Simulation summary

* NaCu2AsSe4 [P-42m], in the unit cell of AgCu2AsSe4: DFT (PBEsol) reflectance at 589 nm 44.86 %, 589 nm refractive index 2.441, absorption index k at 589 nm 2.422, 193 nm refractive index 1.633, absorption index k at 193 nm 1.940